Computed values

monoclinic Cs2Cu2TiGeO6 (#8) by r2SCAN+rVV10 => mean atomic volume 19.6 Å^3/atom